crystal, space group, case, method, remark, calculated E_gap [eV], measured
trigonal LiLuSTe, "P3m1, No. 156", -, DFT-HSE06, -, 2.49, -
orthorhombic CeCrS3 (010), "Pnma, No. 62", slab thickness = 5.6 Å, DFT-PBEsol, -, 0.00, -
LaPtPdGa2, P4/nmm, "(100) surface, 6.5 Å film", HSE12s, -, 0.00, -
rhombohedral CsBrF6 (cesium hexafluorobromate(V)), "R-3, No. 148", -, r2SCAN+rVV10, -, 4.44, -
double perovskite La2NiPtO6 (010), -, slab thickness = 5.7 Å, HSE12s, -, 1.40, -
TiGeO4, P21/c, "(001) surface, 7.4 Å film", DFT-HSE06, -, 3.54, -
2H-BaNiO3, P63/mmc, -, r2SCAN+rVV10, -, 1.64, -
Co2PdPtNi5, Cm, -, DFT-HSE06, doubtful: the cell isn't fully relaxed, 0.00, -
tetragonal Mg2GeSe4 (101), "I-42m, No. 121", slab thickness = 15.7 Å, DFT-r2SCAN, -, 2.13, "bulk Mg2GeSe4 (orthorhombic, Pnma): band gap 2.02 eV (single crystal)"
YZr4Ru5, P4/mmm, "(101) surface, 9.6 Å film", DFT-HSE06, -, 0.00, -
MnFe3PtNi3, P4mm, -, DFT-HSE06, -, 0.00, -
tetragonal Ca5Ag4Zn (101), "P4/mmm, No. 123", slab thickness = 10.7 Å, HSEsol, -, 0.00, -